Pb2CaI6 in P3m1 (+1.5% biaxial strain in the (0001) plane, other dimensions held) was studied in PBE+D3(BJ), where its mean electron mass equals 0.36 electron masses.
A freestanding sheet of InBiSb4Se6Te3 was studied in DFT (PBE) (remark: doubtful), where its mean electron mass equals 0.63 electron masses.
Within TPSS, a sheet of GeSb2Se2Te2 is found to have a mean electron mass of 0.14 electron masses.
A sheet of Bi2S3 (-2% biaxial strain in its plane) was studied in DFT (LDA), where its mean electron mass equals 0.14 electron masses.
Within DFT (PBE), AlB3N2P2 in R3m, No. 160 (at 6 GPa) is found to have a mean electron mass of 0.40 electron masses.
BaCaOSe in P4/mmm (at 4.5 GPa) was studied in DFT (PBE), where its mean electron mass equals 0.37 electron masses.
Ge4SSe3 in Pm, No. 6 (+1% uniaxial strain along [010], other dimensions held) was studied in rev-vdW-DF2, where its mean electron mass equals 0.26 electron masses.
MoWS4 in C2/m, No. 12 (+0.5% biaxial strain in the (100) plane) was studied in PBE+D3(BJ) (remark: doubtful), where its mean electron mass equals 0.59 electron masses.
CsLiTa2O6 in R3m, No. 160 was studied in DFT (PBE), where its mean electron mass equals 1.07 electron masses.
Within vdW-DF-cx, vacancy-ordered double perovskite Cs2SnCl6 is found to have a mean electron mass of 0.54 electron masses.
MgZn7S6Se2 in P3m1 (+3% biaxial strain in the (0001) plane, other dimensions held) was studied in DFT (r2SCAN), where its mean electron mass equals 0.18 electron masses.
half-Heusler HfPtGe was studied in DFT (r2SCAN), where its mean electron mass equals 1.01 electron masses.
Cd2Zn6S7Se in P3m1 was studied in PBEsol+D3, where its mean electron mass equals 0.16 electron masses.
ZrGeSi2O8 in P2/m, No. 10 (+2% biaxial strain in the (100) plane, other dimensions held) was studied in DFT (LDA), where its mean electron mass equals 0.53 electron masses.
SrPbTi2O6 in I4mm, No. 107 was studied in DFT (PBE) (remark: doubtful), where its mean electron mass equals 0.64 electron masses.
Ba2SrTi3O9 in Pm, No. 6 (-1.2% biaxial strain in the (001) plane) was studied in DFT (PBEsol), where its mean electron mass equals 0.57 electron masses.
brannerite-type CdV2O6 in C2/m, No. 12 was studied in DFT (PBEsol) (remark: doubtful), where its mean electron mass equals 1.71 electron masses.
ScYAl2N4 in P4/mmm, No. 123 was studied in DFT (LDA), where its mean electron mass equals 0.26 electron masses.
Within TASK, WSTe in R3m, No. 160 (at 2 GPa) is found to have a mean electron mass of 0.41 electron masses.
Within DFT (PBEsol), Y3In2Al3N8 in Cm is found to have a mean electron mass of 0.47 electron masses.
Ga4InN5 in R-3m (+0.5% biaxial strain in the (0001) plane) was studied in DFT (PBEsol), where its mean electron mass equals 0.22 electron masses.
Mg3ZnSn2O8 in R-3m, No. 166 was studied in PBEsol+D3(BJ), where its mean electron mass equals 0.24 electron masses.
Within DFT (PBEsol), SrHfO3 in Pm-3m, No. 221 (at 20 GPa) is found to have a mean electron mass of 0.43 electron masses.
scheelite HfGeO4 was studied in rev-vdW-DF2, where its mean electron mass equals 0.73 electron masses.
Within DFT (PBE), GaScN2 in Cm (on the lattice of GaAlN2) (remark: doubtful) is found to have a mean electron mass of 0.81 electron masses.
TiSiC2 in R3m was studied in DFT (PBEsol) (remark: doubtful), where its mean electron mass equals 0.76 electron masses.
anhydrite (CaSO4) in Cmcm (+1% biaxial strain in the (100) plane) was studied in r2SCAN+rVV10, where its mean electron mass equals 0.51 electron masses.
Within DFT (PBE), Y2O2Se in P-3m1 (+1% uniaxial strain along [0001]) is found to have a mean electron mass of 0.64 electron masses.
Within DFT (r2SCAN), SnGeTi2O8 in P3 (at 1.5 GPa) is found to have a mean electron mass of 1.49 electron masses.
Within DFT (PBEsol), Rb2CaH4 in I4/mmm (-3% biaxial strain in the (110) plane, other dimensions held) is found to have a mean electron mass of 0.74 electron masses.
Within TPSS, GeSi2N4 in R3m, No. 160 (at 4 GPa) is found to have a mean electron mass of 0.36 electron masses.
Within r2SCAN+SOC, BaCaTi2O6 in Fm-3m, No. 225 (-0.75% biaxial strain in the (111) plane) (remark: doubtful: the result may have an error that comes from the set-up or the analysis) is found to have a mean electron mass of 0.61 electron masses.